Compound & Symmetry & Method & Result \\
\hline
rhombohedral lead zirconium oxide & R-3, No. 148 & r2SCAN+rVV10 & in-plane (ab) hole effective mass 0.78 m0; m*h,∥c 2.1 m0 \\
monoclinic Rb2CaPbCl6 & P2_1/c, No. 14 & r2SCAN+rVV10 & effective mass of holes in a direction inclined at 15° to [10−1] 2.7 m0; mh at 21° to the (001) plane normal 2.9 m0; mh* (∥ b) 3.5 m0 \\
tetragonal Ba3Sc2S6 & I4/mmm, No. 139 & r2SCAN+rVV10 & in-plane (ab) hole effective mass 0.44 m0 \\
K2LiTiP2 & Ibam & r2SCAN meta-GGA & m*h,∥c 3.4 m0; mh* (∥ b) 17 m0 \\
monoclinic Mg3MnS4 & P2/c, No. 13 & r2SCAN meta-GGA & m*h (∥ [10−1]) 1.0 m0; m*h (∥ [101]) 3.6 m0; mh* (∥ b) 6.4 m0 \\
CrPS4 & C2/m & r2SCAN+rVV10 & mh* (∥ b) 0.92 m0; a-axis hole effective mass 1.5 m0 \\
orthorhombic cadmium orthovanadate & Cmce, No. 64 & r2SCAN meta-GGA & a-axis hole effective mass 1.4 m0; m*h,∥c 1.6 m0; mh* (∥ b) 4.7 m0 \\
monoclinic Gd5Tc2O12 & C2/m, No. 12 & r2SCAN meta-GGA & hole eff. mass (5° from a) 3.1 m0; mh* (∥ b) 8.5 m0; mh at 5° to the (001) plane normal 21 m0 \\
monoclinic NH4La(C2O4)(SO4)·H2O & P2_1/c, No. 14 & r2SCAN+rVV10 & hole eff. mass (11° from a) 12 m0; mh* (∥ b) 20 m0; mh at 11° to the (001) plane normal 39 m0 \\
monoclinic Tl4CeTe4 & C2/m, No. 12 & r2SCAN+rVV10 & mh* (∥ b) 0.41 m0; hole eff. mass (19° from a) 1.0 m0; mh at 19° to the (001) plane normal 6.6 m0 \\
Fr3Hg2Cl2F5 & I4/mmm & r2SCAN+rVV10 & in-plane (ab) hole effective mass 1.8 m0 \\
monoclinic CuAuF6 & P2_1/c, No. 14 & r2SCAN meta-GGA & a-axis hole effective mass 0.32 m0; mh* (∥ b) 0.73 m0; mh* (⊥ ab plane) 1.3 m0 \\
monoclinic AgTiVO5 & C2/c, No. 15 & r2SCAN meta-GGA & effective mass of holes in a direction inclined at 8° to [101] 3.8 m0; mh* (∥ b) 5.0 m0; effective mass of holes in a direction inclined at 11° to [10−1] 15 m0 \\
rhombohedral SrB2H6 & R3m, No. 160 & r2SCAN+rVV10 & in-plane (ab) hole effective mass 6.0 m0; m*h,∥c 0.92 m0 \\
monoclinic CsCeTiS4 & P2_1/m, No. 11 & r2SCAN+rVV10 & mh* (∥ b) 42 m0 \\
orthorhombic Rb3Rh2O4 & Cmcm, No. 63 & r2SCAN meta-GGA & m*h,∥c 3.4 m0; a-axis hole effective mass 20 m0 \\
orthorhombic RbCeAuS3 & Cmcm, No. 63 & r2SCAN+rVV10 & a-axis hole effective mass 0.68 m0; m*h,∥c 2.6 m0; mh* (∥ b) 41 m0 \\
tetragonal CsMg4AsP2 & P4/mmm, No. 123 & r2SCAN+rVV10 & in-plane (ab) hole effective mass 1.9 m0; m*h,∥c 0.92 m0 \\
orthorhombic Ca2MnSb2 & Cmc2_1, No. 36 & r2SCAN+rVV10 & m*h,∥c 0.48 m0; mh* (∥ b) 1.2 m0; a-axis hole effective mass 2.0 m0 \\
orthorhombic RbDy2CuSeS3 & Cmcm, No. 63 & r2SCAN meta-GGA & a-axis hole effective mass 0.39 m0; m*h,∥c 1.3 m0; mh* (∥ b) 6.5 m0 \\
triclinic K2HgZn2H6 & P-1, No. 2 & r2SCAN meta-GGA & hole effective mass at 17° from the normal to the bc plane 0.57 m0; effective mass of holes in a direction inclined at 8° to [1−1−1] 2.4 m0; effective mass of holes in a direction inclined at 4° to [01−1] 8.5 m0 \\
triclinic Mn5W(PO4)6 & P1, No. 1 & r2SCAN+U & effective mass of holes in a direction inclined at 11° to [011] 12 m0; effective mass of holes in a direction inclined at 12° to [01−1] 18 m0 \\
orthorhombic K5Li2NdF10 & Pnma, No. 62 & r2SCAN meta-GGA & a-axis hole effective mass 7.9 m0; mh* (∥ b) 35 m0 \\
monoclinic CsLiOs2O8 & C2/m, No. 12 & r2SCAN meta-GGA & effective mass of holes in a direction inclined at 9° to [101] 24 m0; mh* (∥ b) 25 m0 \\